Simulation summary

PBEsol+D3(BJ)-ATM run on O2Th in #225, +1% biaxial strain in the (001) plane (remark: doubtful) finished: mh* (harmonic average over directions) = 1.191 m₀